Calculated properties

formula  space group  system  functional  remark  result
MoSi2  I4/mmm  cleavage through a sheet of Mn on Mo sites in the (001) plane, C11b structure, 2.44 Mn per nm² or 1 per 4 primitive cells of the plane, neutral cell, cut between atomic planes 1.33 Å apart, with Si outermost on both sides  r2SCAN  -  traction (at a rigid opening of 2.2 Å) 5.00 GPa
HfB2  P6/mmm  cleavage on the (10-10) plane, AlB2-type structure, cut between atomic planes 0.91 Å apart, with Hf outermost on one side and B on the other  r2SCAN  r2SCAN probably overstates the clean faces' magnetism  traction (at a rigid opening of 0.15 Å) 32.3 GPa; traction (at a rigid opening of 0.3 Å) 49.8 GPa; traction (at a rigid opening of 0.45 Å) 57.5 GPa; traction (at a rigid opening of 0.56 Å) 58.9 GPa; traction (at a rigid opening of 0.6 Å) 58.7 GPa; traction (at a rigid opening of 0.8 Å) 54.3 GPa
NTi  Fm-3m  (100) cleavage through a layer of substitutional Mo on Ti sites, 2.79 Mo/nm² (1 per 4 in-plane primitive cells), charge-neutral cell, cleaved between planes 2.12 Å apart, Ti and N in the outermost layer of both faces  r2SCAN  -  traction (at a rigid opening of 2.2 Å) 2.70 GPa
MoC  P-6m2  cleavage on the (11-20) plane, WC-type structure, cut between atomic planes 1.46 Å apart, with Mo and C outermost on both sides  r2SCAN  -  traction (at a rigid opening of 1.05 Å) 43.3 GPa; traction (at a rigid opening of 1.4 Å) 26.6 GPa; traction (at a rigid opening of 1.9 Å) 12.1 GPa; traction (at a rigid opening of 2.6 Å) 4.74 GPa; traction (at a rigid opening of 3.6 Å) 1.33 GPa
TiSi  Pnma  cleavage on the (110) plane, FeB-type structure, axes b < c < a, cut between atomic planes 0.47 Å apart, with Ti outermost on both sides  r2SCAN  -  traction (at a rigid opening of 1.05 Å) 20.0 GPa; traction (at a rigid opening of 1.4 Å) 12.9 GPa; traction (at a rigid opening of 1.9 Å) 7.24 GPa; traction (at a rigid opening of 2.6 Å) 3.58 GPa; traction (at a rigid opening of 3.6 Å) 1.18 GPa